First-principles data

| formula | symmetry | theory | remark | RPA reaction energy for release of solid S [eV per S atom] |
|---|---|---|---|---|
| Hg4SiS6 | No. 9 | the RPA on a reaction (on r2SCAN's orbitals, with some energies from r2SCAN) | with the correction of another form of a product | 0.43 |
| La3AlS6 | No. 36 | the RPA on a reaction (on r2SCAN's orbitals) | - | 2.32 |
| InSiS3 | P-31m | the RPA on a reaction (on r2SCAN's orbitals) | - | 1.13 |
| AgHg2GaS4 | No. 121 | the RPA on a reaction (on r2SCAN's orbitals) | - | 0.37 |
| NaLiS | P4/nmm | the RPA on a reaction (on r2SCAN's orbitals) | - | 4.09 |
| BaPt2S3 | No. 92 | the RPA on a reaction (on r2SCAN's orbitals) | - | 0.86 |
| ordered Mg0.8Hg0.2S | No. 160 | the RPA on a reaction (on r2SCAN's orbitals) | - | -0.03 |
| AgBiP2S6 | P-1 | the RPA on a reaction (on r2SCAN's orbitals) | - | 0.48 |
| YPS4 | No. 2 | the RPA on a reaction (on r2SCAN's orbitals) | - | 0.49 |